Simulation summary

Compound	Symmetry	Case	Method	Remark	Highest Γ-point phonon frequency [cm⁻¹]
LuCu2Li	Fm-3m	-	PBEsol	without LO-TO splitting	341
HfWO5	Pmc21	-	PET-OMAD-S (machine-learned potential)	without LO-TO splitting	1026
ordered Nb0.5Ta1.5Pt	Pmc2_1	-	PET-OMat-S (machine-learned potential)	without LO-TO splitting	230
ordered Cd0.5Hg0.5Se0.5Te0.5	P3m1	-	Stillinger-Weber (force field)	without LO-TO splitting	223
Sn3Y	Fm-3m	-	PBEsol	without LO-TO splitting	108
AgCuInPt	Pmmm	-	SevenNet-l3i5 (machine-learned potential)	without LO-TO splitting	174
InN3Sc2	I4/mmm	-0.5% (001) biaxial strain	PET-MAD-S 1.6 (machine-learned potential)	without LO-TO splitting	577
Co3IrSi4	R3	-3% (0001) biaxial strain	MACE-MPA-0 (machine-learned potential)	without LO-TO splitting	440